Computed values

AgAlSe2O8 (C2/m)
functional: PBEsol+D3(BJ)
calculated minimum direct band gap: 2.090 eV

Al7P4Sb3 (R3), under biaxial strain of -2% in the (11-20) plane
functional: TPSSh
calculated minimum direct band gap: 1.991 eV

CsSbCl6 (R-3m)
functional: HSE06
calculated minimum direct band gap: 3.296 eV

Cd2MgSSe2 (P3m1)
functional: HSE06
calculated minimum direct band gap: 1.776 eV